DFT results

crystal & symmetry & method & N(E) within ~0.4 eV of E_F [states/eV per atom] \\
\hline
MoTiZr4N6 & No. 38 & DFT-PBEsol & 0.402 \\
W3ZrS8 & P-6m2 & rev-vdW-DF2 & 0.146 \\